First-principles data

Within r²SCAN, AlGa₂PO₇ (Cm, monoclinic) (remark: without LO-TO splitting) is found to have a highest phonon wavenumber at q = 0 (without LO–TO splitting) of 1164 cm-1. Within PBEsol, BaAuO2 (C2/m) is found to have a volume per atom of 17.7 Å³/atom. Within WC, HfVSi₂O₇ (C2, monoclinic) is found to have a calculated band gap of 1.18 eV. Within r²SCAN, LaYTl₂Te₄ (P2/m, monoclinic) is found to have an E_f of -1.31 eV/atom. ordered In₀.₇₅Ga₀.₂₅P₀.₅Sb₀.₅ (Cm, monoclinic) (P = 3 GPa) was studied in PBEsol, where its volume per atom equals 26.9 Å³/atom. TiPdP (P-62m) was studied in PBEsol, where its elastic stiffness coefficient c33 equals 267.4 GPa, its elastic stiffness coefficient c44 equals 101.4 GPa, its Poisson's ratio (Hill) equals 0.303, its longitudinal sound velocity vl (polycrystalline) equals 6.425 km s⁻¹, its speed of sound (shear waves, polycrystal) equals 3.416 km s⁻¹ and its Debye temperature (elastic) equals 471.2 K. Within PET-MAD-S 1.6 (machine-learned potential), MgSnTe (F4̄3m, cubic) is found to have a lowest optical phonon frequency at Γ (imaginary shown as negative) of -73.25 cm-1. TiVGe₂Si₂ (F222, orthorhombic) was studied in HSE06, where its calculated band gap equals 0.00 eV. Within r²SCAN, BaAg2TiF8 (P2/m) (+0.75% biaxial strain in the (100) plane) is found to have a lowest optical phonon frequency at Γ (imaginary shown as negative) of 41.77 cm-1, a mean high-frequency relative permittivity of 2.734 and a long-wavelength refractive index n∞ averaged over polarisation directions of 1.654. ordered Hf₀.₅Ti₀.₅SiS₄ (I4̄m2, tetragonal) (uniaxial strain ε = -2.25% along [100]) was studied in PBEsol, where its ΔE vs. the undeformed cell equals 4.610 meV/atom and its uniaxial tensile stress (negative in compression) equals -3.443 GPa. Within SevenNet-l3i5 (machine-learned potential), LiSr2NS (P4/mmm) (remark: without LO-TO splitting) is found to have a highest phonon wavenumber at q = 0 (without LO–TO splitting) of 561 cm-1. Sc₅YO₉ (P3m1, trigonal) was studied in r²SCAN, where its volume per atom equals 11.4 Å³/atom. Within WC, Ba₂LaBiO₆ (C2/m, monoclinic) (uniaxial strain ε = -1.5% along [010]) is found to have a calculated band gap of 2.40 eV. Experimentally, unstrained Ba2LaBiO6 (monoclinic double perovskite, C2/m) has an optical gap of 1.77 eV (powder, diffuse reflectance). Within r²SCAN, Pb2MgSnTe4 (R3m) (+2% biaxial strain in the (11-20) plane, other dimensions held) is found to have a ΔE vs. the undeformed cell of 5.949 meV/atom and an average of the two in-plane principal stresses (tension taken as positive) of 1.133 GPa. ordered ScP₀.₅As₀.₅ (R3̄m, rhombohedral) was studied in r²SCAN, where its E_f equals -1.65 eV/atom. ordered Ga₁.₅Al₀.₅AsN (P3m1, trigonal) was studied in PET-OMat-S (machine-learned potential), where its volume per atom equals 17.3 Å³/atom. Within r²SCAN, InAu2Bi (Pm) (at 4 GPa) (remark: without LO-TO splitting) is found to have a highest phonon wavenumber at q = 0 (without LO–TO splitting) of 129 cm-1. Within r²SCAN, Ir6Zn3ZrAl2 (Immm) (-1.5% biaxial strain in the (100) plane) is found to have a lowest optical phonon frequency at Γ (imaginary shown as negative) of 83.60 cm-1. Within PBEsol, Pb2SeS (C2/m) is found to have a volume per atom of 27.0 Å³/atom. Y₂Ir₂In (Immm, orthorhombic) (biaxially strained by +1.5% in the (100) plane) was studied in PBEsol, where its calculated band gap equals 0.00 eV. Mn2InC2 (Cmmm) was studied in AM05 (remark: not the ground state; doubtful: it includes the strain energy of another functional's geometry), where its E_f equals 0.59 eV/atom. ZrTiNbN₃ (P3m1, trigonal) was studied in MACE-MPA-0 (machine-learned potential), where its lowest optical phonon frequency at Γ (imaginary shown as negative) equals 101.5 cm-1. NbNi3 (Pmmn) (+1.6% biaxial strain in the (010) plane) was studied in LDA (VWN), where its calculated band gap equals 0.00 eV. ordered LaAlSe₀.₅S₁.₅ (Pm, monoclinic) was studied in HISS, where its harmonic mean of the directional hole effective masses equals 0.899 m_0, its shear modulus (VRH average) equals 44.29 GPa, its polycrystalline Young's modulus (Hill) equals 103.3 GPa, its maximum zone-centre vibrational frequency of the computational cell equals 418.7 cm-1, its Poisson's ratio (Hill) equals 0.167 and its longitudinal sound velocity vl (polycrystalline) equals 4.835 km s⁻¹. LaGe₂NbO₈ (I4̄, tetragonal) was studied in PET-MAD-S 1.6+D3(BJ) (machine-learned potential), where its volume per atom equals 11.3 Å³/atom. In₂AlP₂As (P3m1, trigonal) (biaxially strained by -4.5% in the (0001) plane) was studied in TM, where its calculated Eg^dir equals 1.106 eV. NbTiZnIn (P4mm) (on the lattice of HfTiZnIn) was studied in TPSS, where its density of states within about 0.2 eV of the Fermi energy equals 0.715 states/eV per atom and its mean carrier speed at the Fermi energy equals 2.957 10⁵ m/s. Within PBEsol, LaCoPoO₆ (P312, trigonal) (biaxially strained by +4.5% in the (0001) plane) is found to have a volume per atom of 14.0 Å³/atom. Within r²SCAN, Na₂BeS₂ (Ibam, orthorhombic) is found to have a harmonic mean of the directional hole effective masses of 2.184 m_0. Within r²SCAN, ZrCuAl₂ (Cmcm, orthorhombic) is found to have a density of states within about 0.2 eV of the Fermi energy of 0.641 states/eV per atom. Mo (Im-3m) (-0.5% uniaxial strain along [110]) was studied in spline MEAM (force field), where its ΔE vs. the undeformed cell equals 0.339 meV/atom and its uniaxial tensile stress (negative in compression) equals -1.369 GPa. Within WC, Ba₂CuO₂F₂ (I4/mmm, tetragonal) is found to have an elastic stiffness coefficient c33 of 142.7 GPa, an elastic stiffness coefficient c44 of 26.51 GPa, a Poisson's ratio (Hill) of 0.307, a longitudinal sound velocity vl (polycrystalline) of 4.856 km s⁻¹, a speed of sound (shear waves, polycrystal) of 2.560 km s⁻¹ and a Debye temperature (elastic) of 339.9 K.